Sr9In4 (I4/m) by DFT (r2SCAN) => electronic density of states at the Fermi level N(E_F) 0.77 per eV per atom, bare Sommerfeld coefficient 23.8 mJ/(mol K²)
Eu₂YbN₂ (#164) by r2SCAN+rVV10 => electronic density of states at the Fermi level N(E_F) 1.27 per eV per atom, bare Sommerfeld coefficient 15.00 mJ/(mol K²)
LaO (Fddd) by r2SCAN+rVV10 => electronic density of states at the Fermi level N(E_F) 0.07 per eV per atom, bare Sommerfeld coefficient 0.32 mJ/(mol K²)
Ba3SrS (Pm-3m) by r2SCAN+rVV10 => electronic density of states at the Fermi level N(E_F) 1.15 per eV per atom, bare Sommerfeld coefficient 13.55 mJ/(mol K²)